Simulation summary

Within ωB97M-V//ωB97X-D3(BJ), gaseous H2S2 (name: disulfane) is found to have a vertical ionization energy of 10.01 eV, an adiabatic ionization energy of 8.97 eV and an adiabatic electron affinity of 0.65 eV.
Within r²SCAN-D4//ωB97X-D3(BJ), gaseous BFBr (name: bromofluoroboron) (remark: not checked against measurements) is found to have a vertical ionization energy of 9.35 eV, a vertical electron affinity of 0.63 eV, an adiabatic electron affinity of 1.38 eV and an anion vertical detachment energy of 2.79 eV.
gaseous N2F4 (name: tetrafluorohydrazine) was studied in r²SCAN-D4//ωB97X-D3(BJ) (remark: this method's mean absolute error is over its lab check's limit), where its vertical ionization energy equals 12.08 eV.
Within ωB97M-V//ωB97X-D3(BJ), gaseous Zn(OtBu) (name: (tert-butoxo)zinc) (remark: not checked against measurements) is found to have a vertical ionization energy of 8.18 eV, a vertical electron affinity of 1.50 eV, an adiabatic electron affinity of 1.71 eV and an anion vertical detachment energy of 1.97 eV.
Within PBE0-D3(BJ)//ωB97X-D3(BJ), gaseous GaMe2Cl (name: chlorodimethylgallium) is found to have a vertical ionization energy of 9.78 eV.
Within PBE0-D3(BJ)//ωB97X-D3(BJ), gaseous Ru(EtCp)Me(CO)2 (name: dicarbonyl(ethylcyclopentadienyl)(methyl)ruthenium) (remark: not checked against measurements) is found to have a vertical ionization energy of 8.03 eV, an adiabatic ionization energy of 7.60 eV, an adiabatic electron affinity of 0.16 eV and an anion vertical detachment energy of 1.04 eV.
Within PBE0-D3(BJ)//ωB97X-D3(BJ), gaseous SnH2(tBu) (name: (tert-butyl)dihydridotin) (remark: not checked against measurements) is found to have a vertical ionization energy of 7.53 eV, an adiabatic ionization energy of 6.83 eV, a vertical electron affinity of 1.17 eV, an adiabatic electron affinity of 1.77 eV and an anion vertical detachment energy of 2.14 eV.
gaseous AlCl2(SH) (name: dichloro(sulfanyl)aluminium) was studied in B2GP-PLYP-D3(BJ)//ωB97X-D3(BJ) (remark: not checked against measurements), where its vertical ionization energy equals 10.56 eV, its adiabatic ionization energy equals 10.02 eV, its adiabatic electron affinity equals 1.10 eV and its anion vertical detachment energy equals 2.28 eV.
Within ωB97M-V//ωB97X-D3(BJ), gaseous Al(EtCp)Me (name: (ethylcyclopentadienyl)(methyl)aluminium) (remark: not checked against measurements) is found to have a vertical ionization energy of 5.88 eV, an adiabatic ionization energy of 4.77 eV, a vertical electron affinity of 0.31 eV, an adiabatic electron affinity (the anion is rearranged) of 1.11 eV and an anion vertical detachment energy (the anion is rearranged) of 2.06 eV.
Within ωB97M-V//ωB97X-D3(BJ), gaseous CHF2CHF2 (name: 1,1,2,2-tetrafluoroethane) (remark: unsure, as CCSD(T) disagrees) is found to have a vertical ionization energy of 12.70 eV.
Within B2GP-PLYP-D3(BJ)//ωB97X-D3(BJ), gaseous CS2 (name: carbon disulfide) is found to have a vertical ionization energy of 10.15 eV and an adiabatic ionization energy of 10.12 eV.
gaseous CClBrI (name: bromochloroiodomethyl radical) was studied in r²SCAN-D4//ωB97X-D3(BJ) (remark: not checked against measurements), where its vertical ionization energy equals 7.92 eV, its vertical electron affinity equals 0.83 eV, its adiabatic electron affinity equals 2.22 eV and its anion vertical detachment energy equals 3.04 eV.
Within PBE0-D3(BJ)//ωB97X-D3(BJ), gaseous InCl2(PH3) (name: dichloro(phosphine)indium) (remark: not checked against measurements) is found to have a vertical ionization energy of 8.07 eV, an adiabatic ionization energy of 6.99 eV, a vertical electron affinity of 2.02 eV, an adiabatic electron affinity of 2.90 eV and an anion vertical detachment energy of 3.54 eV.
Within B2GP-PLYP-D3(BJ)//ωB97X-D3(BJ), gaseous MnS (name: manganese monosulfide) (remark: not checked against measurements) is found to have a vertical ionization energy of 8.06 eV, an adiabatic ionization energy of 7.93 eV and a vertical electron affinity of 1.69 eV.
gaseous Mo(EtCp)(CO) (name: carbonyl(ethylcyclopentadienyl)molybdenum) was studied in r²SCAN-D4//ωB97X-D3(BJ), where its vertical ionization energy equals 6.43 eV and its adiabatic ionization energy equals 6.25 eV.
Within B2GP-PLYP-D3(BJ)//ωB97X-D3(BJ), gaseous Zr(NEtMe) (name: (ethylmethylamido)zirconium) (remark: not checked against measurements; a ground state's spin is unsure) is found to have a vertical ionization energy of 5.65 eV and an adiabatic ionization energy (the cation is rearranged) of 5.55 eV.
gaseous MoH4 (name: molybdenum tetrahydride) was studied in ωB97M-V//ωB97X-D3(BJ) (remark: not checked against measurements), where its vertical ionization energy equals 9.39 eV, its adiabatic ionization energy (the cation is rearranged) equals 7.93 eV, its vertical electron affinity equals 0.62 eV, its adiabatic electron affinity equals 1.28 eV and its anion vertical detachment energy equals 1.76 eV.
Within r²SCAN-D4//ωB97X-D3(BJ), gaseous SiH(NEt2) (name: (diethylamido)hydridosilicon) (remark: not checked against measurements) is found to have a vertical ionization energy of 8.00 eV and an adiabatic ionization energy of 7.53 eV.
Within PBE0-D3(BJ)//ωB97X-D3(BJ), gaseous Te(SiH3)Cl (name: chloro(silyl)tellurium) (remark: not checked against measurements) is found to have a vertical ionization energy of 8.58 eV, an adiabatic ionization energy of 8.39 eV, a vertical electron affinity of 0.88 eV, an adiabatic electron affinity of 1.91 eV and an anion vertical detachment energy of 3.01 eV.
gaseous Al(OiPr)2 (name: diisopropoxoaluminium) was studied in ωB97M-V//ωB97X-D3(BJ) (remark: not checked against measurements), where its vertical ionization energy equals 7.70 eV, its adiabatic ionization energy (the cation is rearranged) equals 6.35 eV, its vertical electron affinity equals 1.15 eV, its adiabatic electron affinity equals 1.67 eV and its anion vertical detachment energy equals 2.06 eV.
Within CCSD(T)//ωB97X-D3(BJ), gaseous SiH2(thf) (name: dihydrido(tetrahydrofuran)silicon) (remark: not checked against measurements) is found to have a vertical ionization energy of 7.40 eV, an adiabatic ionization energy of 6.59 eV, an adiabatic electron affinity (the anion is in loosely held pieces) of 0.44 eV and an anion vertical detachment energy (the anion is in loosely held pieces) of 1.32 eV.
Within CCSD(T)//ωB97X-D3(BJ), gaseous Ru(C6H6) (name: (benzene)ruthenium) (remark: not checked against measurements) is found to have a vertical ionization energy of 6.31 eV, an adiabatic ionization energy of 6.28 eV, a vertical electron affinity of 0.55 eV, an adiabatic electron affinity of 0.61 eV and an anion vertical detachment energy of 0.56 eV.
gaseous PMe (name: methylphosphorus) was studied in ωB97M-V//ωB97X-D3(BJ) (remark: not checked against measurements), where its vertical ionization energy equals 8.86 eV, its adiabatic ionization energy equals 8.67 eV, its vertical electron affinity equals 0.56 eV, its adiabatic electron affinity equals 0.63 eV and its anion vertical detachment energy equals 0.64 eV.
Within r²SCAN-D4//ωB97X-D3(BJ), gaseous ClO2 (name: chlorine dioxide) (remark: not checked against measurements) is found to have a vertical ionization energy of 10.68 eV, an adiabatic ionization energy of 10.60 eV, a vertical electron affinity of 1.34 eV and an anion vertical detachment energy of 2.00 eV.